{"formula": "zirconium(IV) silicate (ZrSiO4)", "sg": "I4_1/amd, #141", "case": "Cl(i) center", "xc": "HSE06 hybrid DFT", "distance between Cl and its nearest neighbor O in the +4 charge state [Å]": 1.49, "distance between Cl and its nearest neighbor O in the +3 charge state [Å]": 1.56, "distance between Cl and its nearest neighbor O in the +1 charge state [Å]": 1.81, "distance between Cl and its nearest neighbor Si in the -1 charge state [Å]": 2.26, "distance between Cl and its nearest neighbor Si in the -2 charge state [Å]": 2.18}